When Pb3ZnSe4 [I-42m] is calculated with r²SCAN+rVV10+SOC, the volume is 34 Å³ per atom.